[LAK on r²SCAN geometries] indium zinc oxide (amorphous, 1 In per 2 Zn), O atom (bonded to 4 Zn; 2.72 Å from the defect) at interstitial H (charge -1; as H on metal; nearest metals Zn at 1.7 Å, Zn at 1.7 Å, Zn at 2.6 Å, Zn at 2.7 Å and Zn at 2.9 Å) (remark: such values missed their lab check; a learned potential made the glass; usually not the lowest form at this charge; includes a lasting rearrangement of the glass): nuclear quadrupole coupling constant C_Q of ¹⁷O = 2.53 MHz
[rev-vdW-DF2] SiHI2 adsorbed on Si-terminated NbSi2(10-12) precovered with 13.7 Si per nm², 1.53 nm² cell (remark: the layer has a lower arrangement that the search missed): q_ads (Bader) = -0.17 e, work-function difference between the surface with and without the adsorbate = 0.14 eV, harmonic ν_max of the adsorbate = 2081 cm^-1
[r²SCAN+rVV10] cation-anion co-doped ZrO2 (Y on 3.12% of metal sites, H on 1.56% of anion sites) in the antipolar orthorhombic Pbca phase, stress-free, one quasi-random Zr31YO63H cell (remark: not checked against measurements): energy above the polar orthorhombic phase (Pca2_1) = -11.7 meV per formula unit
[transition-state theory on HSE06-D3(BJ)//r²SCAN+rVV10] hydroxylated monoclinic HfO2(-111), with 2.3 terminal OH and 2.3 bridging OH per nm², reaction O-H* + O-Mg(C5H5)* → (O)2Mg* + CpH (later ligand exchange; following O-H* + MgCp2 → O-Mg(C5H5)* + CpH; the grafted Mg is bonded to two O and one OH of the surface), 1.31 nm² cell (remark: r2SCAN+rVV10 missed its lab check on barriers; the products lie above the transition state): log₁₀[k(100 °C)/s⁻¹] for the barrier-crossing step = -5.9, log₁₀[k(200 °C)/s⁻¹] for the barrier-crossing step = -2.1, log₁₀[k(300 °C)/s⁻¹] for the barrier-crossing step = 0.4, log₁₀[k(400 °C)/s⁻¹] for the barrier-crossing step = 2.1
[ωB97M-V/SMD//B3LYP-D4] oxidation of the Ge–H bond in GeH3-H by H2SO5 in aqueous solution, 3 further explicit waters, etchant at 1 mol/L, its parts already together, one-step oxidation (remark: this method missed its lab check): free energy of the pre-reaction complex with respect to the isolated reactants at 25 °C = 27.8 kJ/mol, ΔG of the product complex vs. separated reactants (25 °C) = -368.6 kJ/mol
[PBE0-D3(BJ)/SMD//B3LYP-D4] the aqueous cleavage of the Si-O bond of Si(CH3)(OH)2-OH (a cluster model of a low-k organosilicate) by OH⁻, 3 further explicit waters, etchant at 1 mol/L, associative path (remark: this method missed its lab check): activation free energy at 25 °C (largest rise from the reactants or any earlier minimum) = 54.5 kJ/mol, log10 of the per-bond transition state theory rate in s⁻¹ at 25 °C in 1 M etchant = 3.3
[HSE06 on r²SCAN geometries] amorphous In-Ga-Zn-O (In:Ga:Zn = 2:1:3), O atom (bonded to 2 In and 1 Ga; 2.68 Å from the defect) at interstitial H (charge -1; as a hydroxyl; nearest metals Zn at 2.5 Å, Zn at 2.5 Å, In at 2.7 Å, Ga at 2.7 Å and Zn at 3.2 Å) (remark: such values missed their lab check; a learned potential made the glass; it may ionize in a larger cell; metals trap two of the electrons, and in HSE06 such forms are almost never as stable as charge +1): nuclear quadrupole coupling constant C_Q of ¹⁷O = 4.91 MHz
[r2SCAN meta-GGA] bare bixbyite Y2O3(111), recoil ejection of O from the surface, kick along the outward normal to the O atom, which has 3 O-Y bonds to the surface and is outermost, 1.94 nm² cell at 0 K (remark: not checked against measurements): neutral O removal energy at frozen geometry = 9.56 eV
[r2SCAN meta-GGA] 4H-silicon carbide, pair made of an As-for-Si substitution and a Cl-for-C substitution, on the hexagonal site of Si and the quasi-cubic site of C, net spin 1 μB at charge +3 and 0 μB at charge +2 (remark: the pair isn't bound at some charges; this method missed its lab check): transition level ε(3+/2+) measured from the VBM = 0.50 eV, transition level ε(3+/2+) measured down from the CBM = 2.11 eV
[LAK on r²SCAN geometries] amorphous In-Zn oxide (In:Zn = 1:3), Zn atom (bonded to 4 O at 1.96 to 2.09 Å), defect-free, quenched sample 5 (remark: such values missed their lab check; a learned potential made the glass): QCC C_Q for Zn-67 = 18.9 MHz
[transition-state theory on r²SCAN+rVV10] amorphous SrTiO3, reaction Sr-O + H2 → Sr-H + H-O of one molecule with one Sr-O bond, at one 2.47 Å bond picked for a low product, with the attacked Sr bonded to 8 O, and the leaving O to 1 Ti and 2 Sr at angles of 102° and 117° to the bond (remark: not checked against measurements; a learned potential made the glass; other bonds change too; may be several orders of magnitude too high; the search is unsure in glasses with a metal; reducing the cations instead may be far more favourable; the attacked bond doesn't fully break; a higher saddle may lie on the way; no tunnelling or back reaction): log10 of the first-order rate constant in s⁻¹ at 25 °C for a molecule adjacent to the bond = 5.7, log10 of the reaction rate per bond in s⁻¹ at 25 °C, in equilibrium with the gas at 1 bar = -7.6
[HSE06 on r²SCAN+rVV10 geometries] Si/Ce-codoped Hf0.5Zr0.5O2 in the antipolar Pbca phase, 3.12 cation% Si and 3.12 cation% Ce, stress-free, one quasi-random Hf15Zr15SiCeO64 cell (remark: not checked against measurements): shift of the highest occupied level from its position in the polar Pca2_1 phase, using anion alignment = 0.06 eV, conduction-band offset relative to the polar Pca21 phase (anion-aligned) = 0.09 eV